When initially clean Al(110) after adsorption of 6.7 Br atoms per nm² (A = 0.90 nm² per surface cell) is calculated with r2SCAN+rVV10, the mean net atomic charge (Bader) before modification, surface Al that gains 1 added Br neighbors is -0.07 e, the q_Al from Bader analysis, averaged over surface Al with 1 bonded added Br, after modification is 0.45 e, the pre-modification average Al–Al back-bond distance (bonds that remain unbroken) at surface Al sites that bind 1 added Br is 2.789 Å and the mean bond distance from surface Al carrying 1 added Br to its back-bonded Al neighbors, intact bonds, after modification is 2.782 Å.
We ran HSE06 + one-dimensional multiphonon theory on Os on Si's site in alpha-quartz SiO2 (P3221) (net spin 0 μB at charge 0 and 1 μB at charge -1, in a metastable form at charge -1) (remark: the spin is unsure; a lower electronic state was found; the carrier changes its orbital on the way; from an extrapolated curve; depends on where the coupling is taken; such values missed their lab check badly, and real capture can be far faster) and found that its σ_n(T = 300 K) for direct multiphonon capture of an electron at a defect of charge 0 is 2.7e-17 cm², its σ_n(T = 150 K) for direct multiphonon capture of an electron at a defect of charge 0 is 2.4e-17 cm², its σ_n(T = 450 K) for direct multiphonon capture of an electron at a defect of charge 0 is 3e-17 cm², its electron capture coefficient C_n at 300 K by direct multiphonon capture, initial charge state 0 is 4.6e-10 cm³/s and its local Arrhenius activation energy of the electron-capture cross-section σ_n at about 300 K, trap charge 0 before capture is 0.01 eV.